Simulation summary

compound; symmetry; system; functional; remark; result
Mo(110), with half a layer of O in threefold hollows (2×1); -; B atom (bonded to 3 F, and to O of the surface) of intact adsorbed BF3, coverage 0.89 per nm²; r2SCAN+rVV10; -; "d_min(B–F) 1.34 Å; longest B-F bond distance 1.49 Å; d(B–O_surf) 1.54 Å; Δz above the uppermost heavy atom of the adsorbate-free surface 1.5 Å"
amorphous In-Ga oxide (In:Ga = 3:1); -; "H atom (neighbours In at 1.70 Å (which has 4 O), In at 2.03 Å (4 O); nearest O at 2.30 and 2.52 Å) at an O vacancy holding one H (charge -1; as H on metal; the missing O was bonded to 4 In; nearest metals Ga at 1.6 Å, In at 2.2 Å, In at 2.3 Å, In at 2.6 Å and In at 3.7 Å)"; LAK on r2SCAN geometries; "such values missed their lab check, which had only other elements; a learned potential made the glass; it may ionize in a larger cell; metals trap two of the electrons, and in HSE06 such forms are almost never as stable as charge +1"; "NQCC C_Q for ²H 0.087 MHz; η (EFG) 0.14"
hydroxylated monoclinic ZrO2(-111), with 4.5 bridging OH per nm²; -; etch step *Zr + *OH + HF(g) + H2O(g) → *Zr-F + H2O(g) + H2O(g) (HF turning OH into H2O, with H2O as the proton's relay), 1.33 nm² cell; RPBE//r2SCAN+rVV10; not checked against measurements; "E_ads of both molecules together before reaction (negative if bound) -1.04 eV; ΔE_rxn (separated reactants → separated products) -0.70 eV; energy of the adsorbed product state with respect to the separated reactants -1.61 eV; E_des of both gaseous products 0.91 eV"
beta-Ga2O3; C2/m, #12; Si_Ga-Al_Ga associate, charge +1, on the Ga site with 6 O at 1.94 to 2.07 Å and the Ga site with 4 O at 1.84 to 1.87 Å, atom: O with 1 Si at 1.66 Å and 1 Al at 2.00 Å, 1.7 Å from the defect; r²SCAN; -; "O Bader charge q (ground state) -1.58 e; change in O Bader charge relative to the perfect crystal -0.27 e"
gas-phase proton-transfer reaction WCl5 + CH3OH → W(CH3O)Cl4 + HCl; -; -; ωB97X-D3(BJ); -; "activation entropy at 298 K and 1 bar relative to the separated reactants on the doublet surface -160.7 J/(mol K); ZPE(TS) − ΣZPE(isolated reactants) for the doublet path -8.3 kJ mol⁻¹"
Si(100)-(2×1):F with one F per dimer atom; -; "etch step (*Si)2(*SiF)SiF + F2(g) → (*Si)2SiF2 + *SiF2 (F2 breaking the Si-Si dimer bond; biaxially strained by -2%), computational cell spanning 1.14 nm² in the surface plane"; r2SCAN+rVV10; -; change in outward dipole moment per cell after the reaction step and removal of any gaseous product, relative to the surface before the step -0.02 e Å
amorphous 3:1:1 indium-gallium-zinc oxide; -; "O atom (bonded to 1 In and 3 Zn; 2.91 Å from the defect) at an O vacancy holding one H (charge -1; as H on metal; the missing O was bonded to 3 In; nearest metals In at 1.8 Å, In at 2.0 Å, In at 2.5 Å, Zn at 2.6 Å and In at 3.6 Å)"; r²SCAN; "such values missed their lab check; a learned potential made the glass; metals trap two of the electrons, and in HSE06 such forms are almost never as stable as charge +1"; "nuclear quadrupole coupling constant C_Q of ¹⁷O 3.66 MHz; η (EFG) 0.55"
gas-phase reaction TeH(tBu) → TeH + tBu; -; -; a collision-limit estimate on r2SCAN-D4//PBE0-D3(BJ); "not checked against measurements; spin-orbit coupling is treated only roughly"; "log10 of an upper bound on the high-pressure rate constant in s⁻¹ at 200 °C -0.7; log10 of an upper bound on the high-pressure rate constant in s⁻¹ at 300 °C 2.6; log10 of an upper bound on the high-pressure rate constant in s⁻¹ at 400 °C 4.8"
InGaZnO4 in a low-density amorphous state at 4.75 g/cm³; -; "O atom (bonded to 2 In and 1 Zn; 3.91 Å from the defect) at an O vacancy (charge 0; the missing O was bonded to 2 In and 1 Ga; nearest metals Ga at 1.4 Å, In at 1.7 Å, In at 2.3 Å, Ga at 3.3 Å and Zn at 3.8 Å)"; HSE06 on r2SCAN geometries; "such values missed their lab check; a learned potential made the glass"; nuclear quadrupole coupling constant C_Q of ¹⁷O 4.22 MHz
gas-phase dissociative ionization e⁻ + Ti(allyl)Cl3 → TiCl3⁺ + allyl + 2 e⁻; -; -; r2SCAN-D4//ωB97X-D3(BJ); not checked against measurements; thermochemical threshold E_th(0 K) 10.51 eV
greenockite (CdS); -; point defect Al_i; DD-RSH-CAM + a hydrogenic model with r2SCAN's band mass; "a lower state may be missing; the guest may have taken a host atom's site; this method missed its lab check"; "(+/0) level relative to the valence band maximum 2.78 eV; (+/0) level's depth below the conduction band minimum 0.03 eV"
reaction of [Cd(H2O)7]²⁺ with C5H7O2⁻ in water to give [Cd(C5H7O2)(H2O)5]⁺ and 2 H2O; -; ligand, in any protonation state: acetylacetonate; ωB97M-V/C-PCM//B3LYP-D4 with no outer waters; the same calculation in ωB97M-V/SMD missed its lab check; log stability constant (log₁₀ K) at 25 °C 14.4
amorphous SiO2 surface with 4.1 OH groups per nm²; -; "band of the antisymmetric Si-O stretch of O bonded to two Si (the lower in wavenumber of 2 such; one mode per cell) at the reacting site after the step O-H* + O-SiCl3* → (O)2SiCl2* + HCl (earlier: SiCl4 binds at O-H and loses Cl as HCl), cell covering 1.5 square nanometres"; rev-vdW-DF2; "one small patch, and a learned potential made the glass; the product may have lower forms"; mean bond length ⟨r⟩ of the stretching bonds 1.658 Å
wurtzite Al0.67Sc0.33N:Ti with 6.25% cation-site substitution and 2.08% of cation sites vacant for charge compensation; -; zero stress, one Al28Sc16Ti3N48 special quasirandom structure (SQS); LDA; not checked against measurements; "lattice constant a 3.313 Å; lattice constant c 4.690 Å"
an isolated pair of neutral Mg and Au atoms; -; lowest electronic state found, positive if the Au end is positive; scalar-relativistic r2SCAN; -; "electric dipole moment at an internuclear distance of 1.2 Å -0.59 D; electric dipole moment at an internuclear distance of 1.3 Å -0.90 D; electric dipole moment at an internuclear distance of 1.4 Å -0.80 D; electric dipole moment at an internuclear distance of 1.5 Å -0.70 D; electric dipole moment at an internuclear distance of 1.6 Å -0.66 D; electric dipole moment at an internuclear distance of 1.8 Å -0.78 D"
Pca2_1 HfO2 (001) slab in vacuum (6 cation layers); -; polar axis: c, cell: 1x2 (52 Å²), adsorbates per cell: 2 each of OH⁻ (positive face) and H⁺ (negative face), dopants per cell: 2 Al on Hf sites (middle layers), O vacancies per cell: 1; r2SCAN+rVV10; "not checked against measurements; the doped film is only metastable"; solution energy relative to corundum and monoclinic HfO2 1.145 eV per Al
sublimation 1/2 Ga2(OtBu)2(Me)2Cl2(s) → GaC5ClH12O(g); -; molecular crystal, SG P21/c, 2 f.u./primitive cell; PBE0-D4//rev-vdW-DF2; the same calculation in rev-vdW-DF2 missed its lab check on differences between like compounds; "static sublimation energy without vibrational contributions 161.5 kJ mol⁻¹; heat of sublimation at 298 K (approximated as static energy − 2RT) 156.5 kJ mol⁻¹"
an isolated pair of neutral Nb and La atoms; -; lowest electronic state found, relative to the separate atoms; scalar-relativistic MP2; not checked against measurements; "interatomic potential at 0.35 Å 8716.6 eV; interatomic potential at 0.4 Å 5996.4 eV; interatomic potential at 0.45 Å 4314.1 eV; interatomic potential at 0.5 Å 3195.4 eV; interatomic potential at 0.6 Å 1820.2 eV; interatomic potential at 0.7 Å 1050.5 eV"
(111) surface of TiN with a full oxygen overlayer where the next nitrogen layer would lie and hydrogen on every third oxygen atom; -; "surface Ti atom (bonded to 3 O, and to O of the adsorbate; 0.7 Å above the adsorbate-free surface's top heavy atom) beside reacted N2O (split into N2 (with no bond to the surface) and O (on Ti)), θ = 1.08 nm⁻²"; PBEsol ΔSCF on r2SCAN+rVV10 geometries; "its lab check passed, but had no case like this; an idealized termination; its calibration, in a metal, may not carry over; other products may be lower"; Ti 2p3/2 core-electron binding energy (CEBE) from E_F on a scale anchored to one measured line 455.37 eV
LuNiP; P63/mmc, #194; geometry optimized at the r²SCAN level; r²SCAN; -; "ballistic-limit conductance per cross-sectional area, current crossing the (0001) plane 0.430 ×10¹⁵ S/m²; ballistic-limit conductance per cross-sectional area, current crossing the (10-10) plane 0.453 ×10¹⁵ S/m²; ballistic-limit conductance per cross-sectional area, current crossing the (11-20) plane 0.449 ×10¹⁵ S/m²; ballistic-limit conductance per cross-sectional area, current crossing the (10-11) plane 0.453 ×10¹⁵ S/m²"
the aqueous cleavage of the Si-N bond of Si(NH2)3-NH2 (a cluster model of silicon nitride) by H2PO4⁻; -; 3 further explicit waters, etchant at 1 mol/L, associative path; ωB97M-V/SMD//B3LYP-D4; "this method missed its lab check; ωB97M-V's Si-N barriers are far below those from measured etch rates"; "overall free-energy barrier ΔG‡ (25 °C, largest climb from the reactants or any earlier minimum) 31.1 kJ mol⁻¹; log10 of the pseudo-first-order Eyring rate constant per bond in s⁻¹ at 25 °C and 1 mol/L etchant 7.3; dilute-limit log k at 25 °C (k = second-order Eyring rate constant per bond in M⁻¹ s⁻¹) 7.3"
surface-hydroxylated m-HfO2(-111) (2.3 OH_t and 2.3 OH_br per nm²); -; "surface Hf atom (bonded to 6 O, and to F of the adsorbate; 1.6 Å below the adsorbate-free surface's top heavy atom) beside reacted CF2 (split into CHF (with H from the slab, on O) and F (on Hf)), θ = 0.76 nm⁻²"; HSE06 ΔSCF on r2SCAN+rVV10 geometries; "its lab check passed, but had no case like this; its calibration, in a metal, may not carry over; other products may be lower; less sure for a transition metal in a compound"; Hf 4f7/2 core-electron binding energy (CEBE) from the adsorbate-free substrate's vacuum level on a scale anchored to one measured line 21.54 eV
the reaction CHOH* → HCO* + H* on Ir(111); -; -; harmonic transition-state theory on rev-vdW-DF2; this method missed its lab check on barriers; "log10(k_1/s⁻¹), forward step, T = 200 °C 10.2; log10(k_1/s⁻¹), forward step, T = 300 °C 10.6; log10(k_1/s⁻¹), forward step, T = 400 °C 11.0; 300 °C reverse rate constant per site at unit coverages, log10(k/s⁻¹) 7.6"
clean copper (111) surface; -; "reaction [CH3S]* + Ru(tmm)(CO)3 → [CH3S]Ru(tmm)(CO)2* + CO (Ru(tmm)(CO)3 = tricarbonyl(trimethylenemethane)ruthenium) at a full inhibitor layer of methanethiol (bound by MeSH → CH3S* + ½ H2; 6.1 per nm²), less one molecule per cell,, cell footprint 1.48 nm²"; rev-vdW-DF2//r2SCAN+rVV10; "not checked against measurements; the separated products may be too high"; ΔE_rxn (separated reactants → separated products) 0.89 eV